{"compound": "MnCl2 in its bulk form", "space_group": "R-3m", "system": "etch reaction MnCl2(s) + THF(g) → MnCl2(THF)(g)", "method": "HSE06-D3(BJ)//r²SCAN+rVV10", "remark": "only r2SCAN+rVV10 has a lab check's verdict", "ΔE_rxn per atom removed (overall reaction) [eV]": 1.41}
{"compound": "Si-N bond breaking by H2PO4⁻(aq) in SiCN modeled as a Si(CH3)(NH2)2-NHSiH3 cluster", "system": "3 extra explicit H2O, [etchant] = 1 M, associative pathway", "method": "ωB97M-V/C-PCM//B3LYP-D4", "remark": "this method missed its lab check", "ΔG_RC relative to isolated reactants (T = 25 °C) [kJ mol⁻¹]": 28.2, "ΔG‡(TS1) vs. separated reactants (Si–O formation, 25 °C) [kJ mol⁻¹]": 35.9, "ΔG for forming the first intermediate, an adduct, from the separate reactants at 25 °C [kJ mol⁻¹]": -6.4, "Gibbs free energy of the second transition state (H transfer) relative to the separated reactants at 25 °C [kJ mol⁻¹]": 20.1, "Gibbs energy ΔG of the 2nd intermediate (addition complex) relative to the infinitely separated reactants at 25 °C [kJ mol⁻¹]": 12.4, "G_rel of the 3rd TS (Si-N bond-breaking step, T = 25 °C, zero at isolated reactants) [kJ mol⁻¹]": 30.1}